{"formula": "AuAg6In2", "sg": "C2/m, No. 12", "case": "neutral In vacancy, calculated in a cell of 36 atoms", "xc": "DFT (LDA)", "density of states within about 0.4 eV of the Fermi level [states/eV per atom]": 0.289}
{"formula": "TaIrSi", "sg": "Pnma, No. 62", "case": "neutral Ta vacancy, calculated in a cell of 24 atoms", "xc": "DFT-PBEsol", "density of states within about 0.4 eV of the Fermi level [states/eV per atom]": 0.468}